Simulation summary

regular Si-O bond near the interface of monoclinic HfO2(001) on amorphous SiO2, 0.6 Å into the amorphous SiO2 from interface 1, total charge 0, reaction: Si-O + H2O → Si-OH + H-O | HSE06 (remark: one path at one site in one model; the bonds that change differ from those named; not checked against measurements) | energy of the initial state relative to the neutral site alone and H2O in the gas -0.20 eV | energy of the transition state relative to the neutral site alone and H2O in the gas 1.39 eV | energy of the final state relative to the neutral site alone and H2O in the gas -0.11 eV
Sc3RhC4 (Immm), r2SCAN structure, axes a < b < c | PBEsol + Boltzmann transport with a constant relaxation time (remark: the same calculation in r2SCAN missed its lab check on Hall coefficients for a constant mean free path; the lattice has imaginary phonons at 295 K in one or more functionals; a component's sign depends on the scattering that is assumed; so anisotropic that a polycrystal's value can lie far from the mean) | ordinary weak-field Hall coefficient at 295 K (negative if electron-like) (field along a) 1.96 ×10⁻¹⁰ m³/C | ordinary weak-field Hall coefficient at 295 K (negative if electron-like) (field along b) 3.04 ×10⁻¹⁰ m³/C | ordinary weak-field Hall coefficient at 295 K (negative if electron-like) (field along c) 2.77 ×10⁻¹⁰ m³/C | ordinary weak-field Hall coefficient at 295 K (negative if electron-like) (averaged over directions) 2.59 ×10⁻¹⁰ m³/C
F⁻ attack on a Si(OH)F2-OSiH3 cluster representing SiO2 with Si–O bond rupture in aqueous medium, 6 additional explicit H₂O, etchant at 1 mol L⁻¹, associative reaction path | PBE0-D3(BJ)/SMD//B3LYP-D4 (remark: this method missed its lab check) | Gibbs energy of the reactant complex relative to the separated reactants (25 °C) 3.7 kJ/mol | Gibbs energy of the first intermediate relative to the separated reactants (adduct, 25 °C) -13.1 kJ/mol | Gibbs energy of the second transition state relative to the separated reactants (Si-O forms, 25 °C) 17.0 kJ/mol | Gibbs energy of the second intermediate relative to the separated reactants (adduct, 25 °C) 9.5 kJ/mol | Gibbs energy of the third intermediate relative to the separated reactants (adduct, 25 °C) 37.7 kJ/mol | Gibbs energy of the fourth intermediate relative to the separated reactants (adduct, 25 °C) 24.9 kJ/mol
bare copper(111), inhibitor layer of butyltrihydroxysilane (bound by Si(nBu)(OH)3 → SiC4H11O3* + ½ H2), supercell area of 1.48 nm² | rev-vdW-DF2//r²SCAN+rVV10 (remark: r2SCAN+rVV10 missed its lab check on layers' densities and losses) | reaction energy per added molecule (from 0 to 0.7 per nm²) -0.73 eV | reaction energy per added molecule (from 0.7 to 1.3 per nm²) -1.06 eV | reaction energy per added molecule (from 1.3 to 2 per nm²) -1.22 eV | reaction energy per added molecule (from 2 to 2.7 per nm²) -0.91 eV | reaction energy per added molecule (from 2.7 to 3.4 per nm²) -1.42 eV | reaction energy per added molecule (from 3.4 to 4 per nm²) -1.04 eV
gas-phase dissociative electron attachment e⁻ + PH2(iPr) → PH(iPr)⁻ + H | CCSD(T)//ωB97X-D3(BJ) (remark: not checked against measurements) | thermochemical threshold energy at 0 K 2.37 eV
gas-phase dissociation PdCpF → PdF + Cp | ωB97M-V//ωB97X-D3(BJ) (remark: not checked against measurements; a ground state's spin is unsure) | bond dissociation energy at 0 K 2.05 eV
alpha-Al2O3 (R-3c, rhombohedral), oxygen-carbon pair (O_i–C_Al), charge -3, C1 symmetry, local vibrational mode: the highest of 3, shared by the defect's O and C | r²SCAN (remark: its lab check passed, but had no case like this) | isotope shift of the harmonic wavenumber (¹³C in place of ¹²C at the defect's C) -39.1 cm-1 | isotope shift of the harmonic wavenumber (¹⁸O in place of ¹⁶O at the defect's O) -31.4 cm-1
F occupying the oxygen site in underdense a-InGaZnO4 (ρ = 5.53 g cm⁻³), O site with Zn–O = 1.98 Å and In–O = 2.15, 2.40, 2.40 Å before defect formation | DD-PBE0 (remark: a learned potential made the glass; not checked against measurements; one site in one model) | reaction energy of filling the O vacancy (negative if favourable) (from ½F2, charge 0 when empty and +1 when filled, Fermi level at the conduction band minimum) -3.72 eV | reaction energy of filling the O vacancy (negative if favourable) (from ½F2, charge +2 when empty and +1 when filled, Fermi level at the conduction band minimum) -4.55 eV